Computed values

r²SCAN gives Ru₆Co (R3̄m) (P = 1.5 GPa) a net spin moment of 0.45 μB per atom.
PBEsol gives Ti₃MoRu₃Co (P4mm) a net spin moment of 0.19 μB per atom.
r²SCAN gives BaYCrNiO5 (P4mm) a net spin moment of 0.33 μB per atom.
PBEsol gives MoCoSi (F4̄3m) a net spin moment of 0.18 μB per atom.
r2SCAN+rVV10 gives IrCo5 (P-62m) a net spin moment of 1.61 μB per atom.
PBE+U predicts that Cs2KVF7 (P4/mbm) has a net spin moment of 0.09 μB per atom.
PBEsol+SOC gives DyAgCu₄ (F4̄3m) a net spin moment of 0.79 μB per atom. When it is measured, the saturation moment per atom is 1.47 μB (AuBe5 type, polycrystal, 4.2 K, extrapolated to infinite field, Faraday magnetization).
MS1 gives PtNi₆Au (P4/mmm) (biaxial ε∥ = -2.25%, (001) plane) a net spin moment of 0.63 μB per atom.